formula, space group, method, result
Rb2Ni(H2P2O7)2·2H2O, P-1, r²SCAN+U, elastic modulus c11 73.3 GPa; elastic modulus c12 7.6 GPa; elastic modulus c13 7.6 GPa; elastic modulus c22 49.7 GPa; elastic modulus c23 12.7 GPa; elastic modulus c33 53.9 GPa
PbPdPr, "P-62m, #189", r2SCAN, mean atoms-in-molecules (AIM) basin volume for Pr 21.6 Å³; mean atoms-in-molecules (AIM) basin volume for Pd 24.1 Å³; mean atoms-in-molecules (AIM) basin volume for Pb 27.6 Å³
IrInSn, F-43m, r2SCAN, free-carrier plasma energy without interband screening 7.02 eV; lowest plasmon energy ħω_pl 14.23 eV; −ε′/ε″ (633 nm) 0.14; absorptance averaged over the solar spectrum in the opaque limit 35 %; visible light transmittance of a 10 nm film 40 %; average interband ε₂ between 800 and 2500 nm 17
SrCo(AsO4)(OH), P212121, r²SCAN+U, elastic modulus c11 150 GPa; elastic modulus c12 60.3 GPa; elastic modulus c13 59.4 GPa; elastic modulus c22 126 GPa; elastic modulus c23 50.0 GPa; elastic modulus c33 195 GPa
TlRb2Cs3Cl6, "C2/m, #12", r²SCAN+rVV10 shifted to the HSE06 gap, n_∞ 1.65; clamped-ion dielectric permittivity ε(∞) 2.71; RI at 589 nm 1.67; long-wavelength birefringence 0.004; Δn(589 nm) 0.004; Abbe coefficient 36
Y5Au4Zn, P4/mmm, r2SCAN, position of the reflectivity dip 410 nm; reflectivity at the dip wavelength 33 %
CaAuZn2Al, Imm2, r2SCAN, interband ε_2 at 0.5 eV 56; interband ε_2 at 0.75 eV 26; interband ε_2 at 1 eV 26; interband ε_2 at 1.25 eV 23; interband ε_2 at 1.5 eV 19; interband ε_2 at 2 eV 15
AlNi2Si3, "C222_1, #20", r2SCAN, position of the reflectivity dip 660 nm; reflectivity at the dip wavelength 44 %
TaFeMn2O6, "R3, #146", r²SCAN+U, elastic modulus c15 0.3 GPa
InAgPd3Sr, "P-6m2, #187", r2SCAN, free-carrier plasma energy without interband screening 4.96 eV; smallest principal Drude plasma energy ħω_p 3.64 eV; lowest plasmon energy ħω_pl 7.15 eV; −ε′/ε″ (633 nm) 0.32; absorptance averaged over the solar spectrum in the opaque limit 38 %; visible light transmittance of a 10 nm film 28 %
CaAuZn2, Cmcm, r2SCAN, Ca 3d contribution to N(E_F) in states per eV per Ca atom 0.60; Au 5d contribution to N(E_F) in states per eV per Au atom 0.057; Zn 3d contribution to N(E_F) in states per eV per Zn atom 0.006
Ge2SiO6, Ibam, r2SCAN, average volume per atom 15.0 Å³/atom
Ni2MnO5B, "Pbam, #55", r²SCAN+U, E_hull 0.0 meV atom⁻¹; volumetric mass density 5.17 g/cm³
Ga2AuBaGe, "I-4m2, #119", r2SCAN, V_zz(Ba) 0.18 ×10²¹ V/m²; EFG asymmetry (Ba) 0.00; magnitude of C_Q(Ba) 1.03 MHz; position of the highest-frequency peak in the barium NQR spectrum 0.515 MHz; V_zz(Ga) 2.31 ×10²¹ V/m²; EFG asymmetry (Ga) 0.96
Ba2Pd6GaSn, C2/m, r2SCAN, average volume per atom 22.9 Å³/atom
GaSeCl, "Pnnm, #58", r²SCAN+rVV10, Ga–Cl nearest-neighbor distance 2.16 angstrom; Ga–Se nearest-neighbor distance 2.43 angstrom